Within HSE06 ΔSCF on r2SCAN geometries, an O atom (neighbours Zn at 1.94 Å (which has 4 O), Zn at 1.97 Å (4 O), Zn at 2.04 Å (4 O), In at 2.08 Å (5 O); 2.96 Å from the defect) at an O vacancy holding one H (charge +1; as H on metal; the missing O was bonded to 3 In; nearest metals In at 2.1 Å, In at 2.1 Å, In at 2.2 Å, Zn at 2.9 Å and Ga at 3.4 Å) in InGaZnO4 quenched into the amorphous state at 3 K ps⁻¹ (remark: not checked against measurements; a learned potential made the glass; without the cell's charged background, about 0.2 eV higher per unit of positive charge) is found to have an O 1s core-level shift (CLS) from the mean O binding energy in the pristine film of -0.09 eV.